DFT results

| Crystal | Space group | Theory | Result |
|---|---|---|---|
| monoclinic Cd2Sb3I | C2/c | r²SCAN+rVV10 | density 6.02 g/cm³; energy above competing phases -5 meV/atom; cohesive energy 2.31 eV/atom |
| orthorhombic CsCu2I3 | Cmcm | HSE | computed band gap 3.21 eV |
| trigonal Sb2SeS2 | P3m1 | r²SCAN, of the electrons alone, at long wavelengths | refractive index 3.852; birefringence 1.563 |
| orthorhombic MgNb2O4 | Imm2 | r²SCAN | formation energy -2.74 eV/atom |
| triclinic HgPSe2S | P-1 | r²SCAN+rVV10 | volume 25.7 Å³/atom |
| orthorhombic VCo3B4 | Pmm2 | r²SCAN | volume 8.1 Å³/atom |
| orthorhombic Rb3NbTe4 | Cmc21 | r²SCAN | electronic permittivity 4.87 |
| MgAu5 | P-62m | r²SCAN | net magnetic moment 0.00 μB/atom |
| monoclinic Sr3O2(O2) | Cm | r²SCAN | computed band gap 3.80 eV |
| hexagonal LiSrSb | P63/mmc | r²SCAN+rVV10 | mean electron effective mass 0.39 m_e |
| hexagonal Sc2Os3Al | P63/mmc | r²SCAN | formation energy -0.49 eV/atom |
| orthorhombic RbCuS | Pnma | r²SCAN+rVV10 | density 3.15 g/cm³; energy above competing phases 29 meV/atom; cohesive energy 3.51 eV/atom |